Compound  Case  Theory  Mixing enthalpy ΔH_mix with respect to HfSn₂S₅Se and HfSn₂Te₅Se in the same 2D structure [meV/atom]
HfSn₂Te₄SSe  2D sheet  PET-OMat-S (machine-learned potential)  -25.78